With ωB97X-D3(BJ), we obtain for the metathesis reaction NbI5 + BCl3 → NbClI4 + BCl2I in the gas phase a newly formed Nb–Cl bond distance in product 1 of 2.30 Å, a Mayer bond order of the first product's new niobium–chlorine bond of 1.17, a charge on Nb in the first product from Hirshfeld population analysis of 0.51 e, a length of the new boron–iodine bond in the second reaction product of 2.11 Å, a Mayer bond order (MBO) of the newly formed B–I bond in the second product of 1.32 and a Hirshfeld charge at the B center of the second product of 0.11 e.